{"compound": "Sn3AuN", "space_group": "Pm-3m", "method": "MACE-MPA-0 (machine-learned potential)", "c11 [GPa]": 85.77, "c12 [GPa]": 60.84, "c44 [GPa]": -2.15}
{"compound": "trigonal IrLiO2", "space_group": "#164", "method": "SevenNet-l3i5 (machine-learned potential)", "remark": "doubtful: the cell is unstable against strain in DFT", "c11 [GPa]": 181.3, "c12 [GPa]": 123.1, "c13 [GPa]": 46.27, "c33 [GPa]": 256.9, "c44 [GPa]": -2.95}
{"compound": "tetragonal ordered KI0.25Cl0.25Br0.5", "space_group": "#82", "method": "DFT (PBEsol)", "c11 [GPa]": 11.02, "c12 [GPa]": 9.83, "c13 [GPa]": 9.53, "c33 [GPa]": 8.75, "c44 [GPa]": 1.97}
{"compound": "trigonal BiCsF6Hg", "space_group": "#143", "method": "SevenNet-l3i5 (machine-learned potential)", "c11 [GPa]": 60.33, "c12 [GPa]": 36.12, "c13 [GPa]": 31.23, "c33 [GPa]": 103.2, "c44 [GPa]": -18.35}
{"compound": "tetragonal ordered Ta0.125Nb0.875", "space_group": "#123", "method": "MACE-MPA-0 (machine-learned potential)", "c11 [GPa]": 171.4, "c12 [GPa]": 192.3, "c13 [GPa]": 127.9, "c33 [GPa]": 232.7, "c44 [GPa]": -10.00}
{"compound": "tetragonal FeRh2Ti3", "space_group": "#123", "method": "DFT (r2SCAN)", "remark": "doubtful: the cells may be in different spin or electronic states, so their differences needn't come from the stated change", "c11 [GPa]": 346.0, "c12 [GPa]": 111.2, "c13 [GPa]": 160.3, "c33 [GPa]": 278.8, "c44 [GPa]": 58.78}
{"compound": "cubic PbPt2Sc", "space_group": "#225", "method": "SevenNet-l3i5 (machine-learned potential)", "c11 [GPa]": 126.0, "c12 [GPa]": 130.0, "c44 [GPa]": 21.15}
{"compound": "rhombohedral Cs2H9RbZn3", "space_group": "#166", "method": "MACE-MPA-0 (machine-learned potential)", "c11 [GPa]": 57.01, "c12 [GPa]": 22.41, "c13 [GPa]": 14.87, "c33 [GPa]": 77.47, "c44 [GPa]": -10.67}
{"compound": "tetragonal AuBiO4", "space_group": "#82", "method": "PET-MAD-S 1.6 (machine-learned potential)", "remark": "doubtful: the cell is unstable against strain in DFT", "c11 [GPa]": 102.9, "c12 [GPa]": -7.56, "c13 [GPa]": 34.31, "c33 [GPa]": 57.86, "c44 [GPa]": 7.97}
{"compound": "trigonal BCuPt2", "space_group": "#164", "method": "SevenNet-0 (machine-learned potential)", "remark": "doubtful: it relaxed to a cell whose proportions differ from the given one's by over 8%", "c11 [GPa]": 212.1, "c12 [GPa]": 182.7, "c13 [GPa]": 191.9, "c33 [GPa]": 220.3, "c44 [GPa]": 92.70}
{"compound": "KAg3SnSe4", "space_group": "P-43m", "method": "PET-OMat-S (machine-learned potential)", "c11 [GPa]": 25.96, "c12 [GPa]": 17.33, "c44 [GPa]": -0.11}
{"compound": "hexagonal GeIrTi", "space_group": "#187", "method": "SevenNet-l3i5 (machine-learned potential)", "c11 [GPa]": 129.6, "c12 [GPa]": 259.5, "c13 [GPa]": 82.02, "c33 [GPa]": 177.3, "c44 [GPa]": 11.69}
{"compound": "tetragonal ordered Sn0.5Ge0.5As", "space_group": "#122", "method": "PET-OMat-S (machine-learned potential)", "remark": "doubtful: it relaxed to a cell whose proportions differ from the given one's by over 8%", "c11 [GPa]": 89.71, "c12 [GPa]": 60.04, "c13 [GPa]": 20.08, "c33 [GPa]": 28.11, "c44 [GPa]": 5.92, "maximum phonon frequency at Γ (simulation cell) [cm-1]": 234.6}
{"compound": "cubic Al3MgO", "space_group": "#221", "method": "DFT-LDA", "remark": "doubtful: the cell is unstable against strain in DFT", "c11 [GPa]": 43.87, "c12 [GPa]": 80.73, "c44 [GPa]": -77.71}
{"compound": "tetragonal HfInNb", "space_group": "#107", "method": "hybrid DFT (HSE06)", "remark": "doubtful: the cell is unstable against strain in DFT", "c11 [GPa]": 88.39, "c12 [GPa]": 220.5, "c13 [GPa]": 94.11, "c33 [GPa]": 184.6, "c44 [GPa]": 94.62}
{"compound": "tetragonal MoNi2Pt", "space_group": "#119", "method": "EAM (force field)", "c11 [GPa]": 117.8, "c12 [GPa]": 191.1, "c13 [GPa]": 153.5, "c33 [GPa]": 235.5, "c44 [GPa]": 75.19}